DFT results

ordered LaW₀.₅Mo₀.₅N₃ [Pmm2, #25], -1.2% uniaxial strain parallel to [010]
functional: DFT-PBE
a: 3.898 Å
cell parameter along the b axis: 7.696 Å
unit-cell parameter c: 4.647 Å
ρ: 7.642 g/cm^3
average distance from each atom to its closest neighbor: 2.017 Å
shortest bond length from N to its first coordination sphere: 1.774 Å

TiSiC₂ [P6₃mc, #186], +2% biaxial strain parallel to (0001)
functional: DFT-PBE
a: 3.302 Å
unit-cell parameter c: 10.23 Å
ρ: 3.439 g/cm^3
average distance from each atom to its closest neighbor: 1.934 Å
shortest bond length from C to its first coordination sphere: 1.882 Å
longest C bond length in the first coordination shell: 2.121 Å